First-principles data

Mo<sub>3</sub>Al (space group Pm-3n, #223), one Ar atom captured by the Mo monovacancy, Ar with 6 Mo and 4 Al neighbors
functional: r2SCAN
smallest ħω of the three localized Ar modes in a rigid host lattice: 17 meV
Ar vibrational energy ħω (middle of three modes, frozen host lattice): 24 meV
energy of the highest of the three local vibrational modes of Ar in a frozen host lattice: 28 meV